beta-silicon nitride, gold replacing silicon (AuSi), charge +1, spin 1, about C1 symmetry, nucleus: N with 2 Si at 1.76 to 1.77 Å and 1 Au at 1.94 Å, with the most spin by r2SCAN on HSE06 geometries => site spin magnetisation (Voronoi-cell integration) 0.480 electrons
an O vacancy with added SH near the interface of amorphous Al2O3 on amorphous InGaZnO4, 0.2 Å into the amorphous InGaZnO4 from interface 1 by HSE (remark: one site in one model; the passivant doesn't stay bonded at the defect) => net spin magnetic moment in charge state +2 1 Bohr magnetons, largest atomic Hirshfeld spin population, on S, charge state +2 0.44 Bohr magnetons
low-density a-InGaZnO4 (ρ = 5.53 g/cm³), Ga atom (bonded to 4 O; 3.89 Å from the defect) at interstitial H (charge +1; as a hydroxyl; nearest metals Zn at 2.5 Å, Ga at 2.7 Å, In at 2.8 Å, Zn at 2.9 Å and Zn at 3.0 Å) by r²SCAN (remark: not checked against measurements; a learned potential made the glass; without the cell's charged background, about 0.2 eV higher per unit of positive charge; with the core hole its sign may differ) => Ga 1s BE shift (initial state only) vs. mean Ga BE of the defect-free film 0.36 eV, initial-state gallium 1s core-electron binding energy minus that of the same atom without the defect 0.12 eV
single Ru adatom at an A step (with a square microfacet) of fcc Co(111) by transition-state theory on r2SCAN+rVV10 with RPBE's prefactor (remark: this method missed its lab check on barriers; only a scale, as the barrier is under 3 kT) => hop frequency per pathway on the terrace at 25 °C 5e+11 s⁻¹, hop frequency per pathway on the terrace at 100 °C 6.6e+11 s⁻¹, hop frequency per pathway on the terrace at 250 °C 9e+11 s⁻¹, hop frequency per pathway on the terrace at 400 °C 1.1e+12 s⁻¹
H-adsorbed InP(110) (θ = 8.2 H/nm², initially adsorbate-free surface), surface area of 1.47 nm² per cell by r2SCAN+rVV10 (remark: from a provisional projection) => bond-averaged H-P ICOHP for added H atoms with P coordination number 1 -6.44 eV, ICOBI bond index of the H–P bonds, averaged over added H with P coordination number 1 0.96
W/1H-WSe2 monolayer with one upper-face Se monovacancy (one W atom, no substrate), adsorbed from above, 80-atom sheet supercell by r2SCAN+rVV10 => highest occupied level relative to vacuum on the atom side -4.50 eV, lowest unoccupied level relative to vacuum on the atom side -3.95 eV
Ti-substituted Pca2₁ HfO2, 6.25% of cation sites, (111)-oriented film at 0% epitaxial strain, biaxial, one Hf30Ti2O64 special quasirandom structure, uniform switching in which polar layers become spacers and vice versa by HSE06 on r2SCAN+rVV10 geometries (remark: not checked against measurements; may be too low, as this method's own top may lie elsewhere) => energy barrier to polarisation reversal, ΔEb 36.4 meV per formula unit
SiClI* → SiI* + Cl* on the Si-terminated tetragonal WSi2(112) surface by r2SCAN+rVV10//rev-vdW-DF2 (remark: not checked against measurements) => energy of reaction with all species adsorbed separately -0.37 eV
V_O near the interface of Al2O3 with cation-terminated In0.5Ga0.5As(001), 0.8 Å into the amorphous Al2O3 from interface 2, the lower cation-terminated (001) face of In0.5Ga0.5As against Al2O3, at a site bonded to 1 Al + 1 Ga + 1 In by HSE (remark: one site in one model; shallow levels aren't counted; includes a wider rearrangement of the stack; a lower structure may be missing) => stable defect charge at EF − EV = 0, with EV that of In0.5Ga0.5As 2 e, stable charge state for the Fermi level at the In0.5Ga0.5As conduction band minimum 0.00 e
gaseous CH2F, name: fluoromethyl radical by CCSD(T)//ωB97X-D3(BJ) => adiabatic IP 8.99 eV, adiabatic electron affinity 0.19 eV
pristine Mo(110) compared to a-SiO2 with a surface OH density of 4.1 per nm², initial uptake of Mo(CO)6 after the inhibitor methanesulfonic acid (100 Pa; a full layer wherever it stays), precursor gas at 10 Pa by transition-state theory on optB88-vdW//r2SCAN+rVV10 (no better than guessing on published processes) (remark: r2SCAN+rVV10 missed its lab check on sticking probabilities; first steps on ideal surfaces, not a film's selectivity; one patch of a glass that a learned potential made; the slab has a lower form; this approach missed its lab check on selectivity; uptake on Mo(110) may be too low) => log10 of the uptake rate ratio of Mo(110) to SiO2 at 150 °C -3.1, log10 of the uptake rate ratio of Mo(110) to SiO2 at 250 °C -3.3
tetragonal Ti2CN in I4_1/amd, tetragonal, chemically ordered alloy by r²SCAN => lattice constant a 4.272 Å, lattice parameter c 8.582 Å, formation enthalpy (against diamond) -1.54 eV/atom
Te(NCO)⁺ + Cl + 2e⁻ channel in electron ionization of gaseous TeCl(NCO) by CCSD(T)//ωB97X-D3(BJ) (remark: not checked against measurements) => thermochemical threshold Eth(0 K) 11.27 eV
a-In–Ga–Zn–O with cation ratio In:Ga:Zn = 5:1:6, O atom (bonded to 1 In, 1 Ga and 2 Zn; 3.06 Å from the defect) at an O vacancy (charge 0; the missing O was bonded to 3 In and 1 Zn; nearest metals In at 1.5 Å, Zn at 1.8 Å, In at 2.3 Å, In at 2.9 Å and Zn at 3.3 Å) by HSE06 on r2SCAN geometries (remark: such values missed their lab check; a learned potential made the glass) => C_Q (e²qQ/h) of ¹⁷O 4.46 MHz
amorphous HfO2 surface with an OH density of 6.7 nm⁻², reaction Hf(NMe2)4 → HfC8H24N4(H)* (in which the surface's O-H bond parts, with what it took from the surface in brackets; Hf(NMe2)4 = tetrakis(dimethylamido)hafnium) at a full inhibitor layer of butylphosphonic acid (bound by BuPO3H2 + OH* → PC4H10O3* + H2O; 3.3 per nm²), less one molecule per cell,, A = 1.19 nm² per cell by ωB97M-V//r2SCAN+rVV10 (remark: not checked against measurements; one patch of a glass that a learned potential made) => ΔE_rxn (separated reactants → adsorbed products) -1.97 eV
amorphous SiO2 with one OH group to six Si (modelled as Si36O75H6), reaction Si-O + NH3 → Si-NH2 + H-O of one molecule with one Si-O bond, at one 1.62 Å bond picked as typical, with the attacked Si bonded to 4 O, and the leaving O to 2 Si at an angle of 137° to the bond by r2SCAN on r2SCAN+rVV10 geometries (remark: not checked against measurements; the glass is a bond-switching model) => pre-reaction complex (PRC) formation energy from the free gas molecule and the empty glass host 0.04 eV
m-ZrO2(-111) hydroxylated with 4.5 bridging OH nm⁻², H2O adsorbed on a full inhibitor layer of bis(dimethylamino)dimethylsilane (bound by SiMe2(NMe2)2 + H* → SiC4H12N* + C2H7N; 2.3 per nm²), 10 Pa gas pressure, 1.33 nm² cell by transition-state theory on r2SCAN+rVV10 (remark: this method missed its lab check on layers' densities and losses) => base-10 logarithm of the equilibrium fractional coverage of the intact adsorbate at 250 °C, without reactions -2.7
*Ru(CH2CHCHCH) → *Ru + *CH2CHCHCH on Ru(0001) by harmonic transition-state theory on r2SCAN+rVV10//rev-vdW-DF2 (remark: the same calculation in rev-vdW-DF2 missed its lab check on barriers) => log10 of the forward rate constant in s⁻¹ at 200 °C 7.4, log10 of the forward rate constant in s⁻¹ at 300 °C 8.4, log10 of the forward rate constant in s⁻¹ at 400 °C 9.0, log10(k_rev/s⁻¹) at 300 °C, per site at unit coverages 6.3
zinc-blende-type AlN alloyed with Zn and Hf at cation fractions of 8.33% and 8.33%, respectively, zero stress, one Al40Zn4Hf4N48 special quasirandom structure (SQS) by GGA-PBEsol (remark: not checked against measurements) => relative energy (wurtzite phase = 0) 34.4 meV per formula unit
gaseous RhF6, name: rhodium hexafluoride by binary-encounter-Bethe (BEB) theory on Hartree-Fock orbitals with an ωB97M-V threshold (remark: not checked against measurements; its ionization threshold is unsure; Hartree-Fock's electronic state may differ from DFT's) => Maxwellian-averaged ionization rate coefficient at an electron temperature of 2 eV 1.2e-17 m³/s, Maxwellian-averaged ionization rate coefficient at an electron temperature of 3 eV 2.2e-16 m³/s, Maxwellian-averaged ionization rate coefficient at an electron temperature of 5 eV 3e-15 m³/s, Maxwellian-averaged ionization rate coefficient at an electron temperature of 10 eV 2.9e-14 m³/s
α-cristobalite SiO2(101) with 4.9 single Si-OH groups per nm², reaction O-Mo(NtBu)2(NMe2)* + NH3 → O-Mo(NtBu)2(NH2)* + HNMe2 (co-reactant's ligand exchange; following O-H* + Mo(NtBu)2(NMe2)2 → O-Mo(NtBu)2(NMe2)* + HNMe2; the grafted Mo is bonded to one O of the surface), A = 1.63 nm² per surface cell by RPBE//r2SCAN+rVV10 (remark: r2SCAN+rVV10 missed its lab check on barriers; a higher saddle may lie on the way; a lower path may exist) => activation barrier relative to the adsorbed state 1.63 eV, transition-state energy relative to the separated reactants 1.32 eV, activation energy of the reverse reaction starting from the adsorbed products 0.64 eV
a 3-layer stack of GaSe in AbbA BccB AbbA stacking, sites lettered from the bottom, anions in capitals by rev-vdW-DF2 with spin-orbit coupling (remark: not checked against measurements) => VBM relative to the vacuum level above (at 0.14 of the way from Γ to K) -5.479 eV, layer 1 character of the valence-band maximum (bottom layer = 1) 25 %, layer 2 character of the valence-band maximum (bottom layer = 1) 50 %, layer 3 character of the valence-band maximum (bottom layer = 1) 25 %, conduction band minimum at Γ relative to the top vacuum level -4.353 eV, CBM weight on layer 1 from the bottom 31 %
Ge(100)-(2×1) with one H on each dimer atom and adsorbed NF3, molecular adsorption, coverage 0.78 nm⁻² by ωB97M-V//r2SCAN+rVV10 (remark: not checked against measurements; at best metastable, as a reacted form is lower in r2SCAN+rVV10) => adsorption energy, defined as E(adsorbate/surface) − E(surface) − E(free adsorbate) -0.19 eV
N vacancy near the pseudomorphic Al0.25Ga0.75N/GaN(0001) interface, Ga-face GaN(0001)/Al0.25Ga0.75N, interface no. 1, 1.6 Å on the GaN side by HISS (remark: one site in one model; the same calculation in HSE06 missed its lab check) => Et − Ev (+3/+1), GaN 0.89 eV, Et − Ev (+1/0), GaN 3.60 eV, Et − Ev (0/-1), GaN 3.66 eV